Calculated properties

Calculations on Al8Se in I4/mmm with r²SCAN yield a calculated bandgap of 0.0 eV.
With r²SCAN, we obtain for Rb2TiSi3O9 in P63/m a largest eigenvalue of κ_lat (r2SCAN, phonon BTE, T = 300 K) of 3.33 W m⁻¹ K⁻¹.
With DD-r2SCANH with spin-orbit coupling, we obtain for strontium orthostannate (Sr2SnO4) in Cmce a DD-r²SCANH direct–fundamental gap difference E_g,dir − E_g of 0.10 eV.
With r²SCAN, we obtain for LuRu6P4 in P-6m2 a spin polarization of the current (negative for minority spin) of 0.00 %, a minimum plasma energy ħω_p over all directions of 2.24 eV, a maximum plasma frequency over all directions of 4.36 eV, a product of bulk resistivity and electron mean free path of 19.8 10⁻¹⁶ Ω m², a resistivity × electron MFP, best axis of 10.1 10⁻¹⁶ Ω m² and a (ρλ)_max (worst axis) of 38.5 10⁻¹⁶ Ω m².
Calculations on SrBiO3 in P21/c with strained cells' stresses (r2SCAN) yield a longitudinal modulus C_L as entered in AMSET of 196 GPa.
Calculations on Hf2(CN2)N2 in P-3m1 with a calculation of effective masses (r2SCAN on HSE06's structure, without spin-orbit coupling) yield an electron DOS mass of 1.79 m₀, a density of states effective mass of holes m_dh of 4.14 m₀, an avg. m_h* of 1.36 m₀, a minimum energy separation to the next conduction band for states near the CBM of 1.18 eV, a lightest principal electron mass of 0.64 m₀ and a maximum directional electron effective mass of 4.06 m₀.
With r²SCAN, we obtain for HfCuGe2 in P4/nmm a modulus of rigidity of 78 GPa and an elastic modulus (E) of 195 GPa.
With Boltzmann equation in r2SCAN, we obtain for AgZn2InSe4 in I-42m a relative coherence contribution to the lattice thermal conductivity at room temperature (BTE, r2SCAN) of 4.36 %, a ratio of maximum to minimum directional lattice thermal conductivity at room temperature from the Boltzmann transport equation with the r2SCAN functional of 1.13, a smallest principal value of the lattice thermal conductivity tensor at room temperature from the Boltzmann transport equation with r²SCAN of 2.38 W m⁻¹ K⁻¹, a r2SCAN Boltzmann-equation mean phonon linewidth relative to frequency at room temperature of 2.58 % and a lattice thermal conductivity (κ_xx + κ_yy + κ_zz)/3 at room temperature (r2SCAN, BTE) of 2.58 W m⁻¹ K⁻¹.
With r²SCAN, we obtain for LuZn3P3 in Cmcm (ISPIN = 1) a mean atomic volume of 19 Å³/atom.
Calculations on Pt5TlP in P4/mmm with r²SCAN yield an imaginary part of the interband dielectric function averaged over 800–2500 nm of 35.5, a volume-normalized absorption cross-section of a small spherical particle in water, averaged over λ = 700–1350 nm of 3.5 μm² per μm³ and a volume-normalized absorption cross-section of a small spherical particle in water, averaged over λ = 400–700 nm of 12.6 μm² per μm³.
With r2SCAN+U, we obtain for V8O15 in P-1 a theoretical density of 4.65 g/cc, a decomposition energy ΔE_d (compound minus competing phases) of 3 meV atom⁻¹ and a density of states at the Fermi energy of 0.06 per eV per atom.
Calculations on MgZr4C3 in R-3m with linear response in r2SCAN yield a dimensionless e-ph coupling constant of 0.21.
With r²SCAN, we obtain for LiCrGeO4 in P4122 (temperature: 300) a four-phonon scattering fraction for heat-carrying modes at room temperature from the Boltzmann transport equation with r2SCAN of 2.0 % and a cutoff MFP giving half of the total lattice thermal conductivity at room temperature by the BTE with the r2SCAN meta-GGA of 182.7 nm.
Calculations on Mg8Mn3O11 in R-3m with Boltzmann equation in r2SCAN+U (remark: without scattering by spins) yield a ratio of maximum to minimum directional lattice thermal conductivity at room temperature from the Boltzmann transport equation with r2SCAN+U of 1.61, a lowest directional κ_L at room temperature (r2SCAN+U, phonon BTE) of 8.77 W m⁻¹ K⁻¹ and a mean phonon thermal conductivity κ_ph at room temperature calculated using r2SCAN with a Hubbard U correction of 12.3 W m⁻¹ K⁻¹.
Calculations on CdRh2S4 in Fd-3m with Boltzmann equation in r2SCAN yield a relative coherence contribution to the lattice thermal conductivity at room temperature (BTE, r2SCAN) of 1.00 %, a ratio of maximum to minimum directional lattice thermal conductivity at room temperature from the Boltzmann transport equation with the r2SCAN functional of 1.00, a smallest principal value of the lattice thermal conductivity tensor at room temperature from the Boltzmann transport equation with r²SCAN of 17.61 W m⁻¹ K⁻¹, a r2SCAN Boltzmann-equation mean phonon linewidth relative to frequency at room temperature of 0.40 % and a directionally averaged lattice contribution to the thermal conductivity at room temperature (DFT, r2SCAN) of 17.6 W m⁻¹ K⁻¹.
With r²SCAN, we obtain for Yb2ZnSe4 in Fd-3m a cutoff MFP giving half of the total lattice thermal conductivity at room temperature by the BTE with the r2SCAN meta-GGA of 92.2 nm and a four-phonon scattering fraction for heat-carrying modes at room temperature from the Boltzmann transport equation with r2SCAN of 10.3 %.
Calculations on cesium trifluoromethoxide (CsCOF3) in P21/c with HSE06+D3 yield a formation energy of -2.1 eV/atom.
Calculations on CuHg2BS4 in I-4 with r²SCAN yield a λ (r2SCAN, 0.05 holes/atom) of 0.433, a logarithmic average phonon frequency ω_log at 0.05 holes per atom in r2SCAN of 13.5 meV, a r2SCAN-based critical temperature for superconductivity in anisotropic theory under p-type doping of 0.05 holes per atom of 0.8 K and a SC transition temperature (r2SCAN, hole-doped, 0.05 h⁺/atom) of 0.7 K.
Calculations on Mg3TeSe2 (010) in Cc with r²SCAN yield a surface energy σ of 0.4 J m⁻².
With r²SCAN, we obtain for Ti3Ru in Immm a modulus of rigidity of 81 GPa and an elastic modulus (E) of 207 GPa.
Calculations on GaGeBr (010) in Cmcm with r²SCAN yield an IP of 4.7 eV.
With r²SCAN, we obtain for Nb2Pd3Se8 (100) in Pbam a surface energy σ of 0.2 J m⁻².
With Boltzmann equation in r2SCAN, we obtain for ZrSnO4 in P2/c (temperature: 300) a directionally averaged lattice contribution to the thermal conductivity at room temperature (DFT, r2SCAN) of 12.4 W m⁻¹ K⁻¹, a smallest principal value of the lattice thermal conductivity tensor at room temperature from the Boltzmann transport equation with r²SCAN of 10.02 W m⁻¹ K⁻¹, a ratio of maximum to minimum directional lattice thermal conductivity at room temperature from the Boltzmann transport equation with the r2SCAN functional of 1.41, a r2SCAN Boltzmann-equation mean phonon linewidth relative to frequency at room temperature of 1.35 % and a relative coherence contribution to the lattice thermal conductivity at room temperature (BTE, r2SCAN) of 3.08 %.
With a fit to the RPA's screening (on r2SCAN's bands), we obtain for Cu2ZnSiSeS3 in Cm a range-separation parameter of 1.30 Å⁻¹.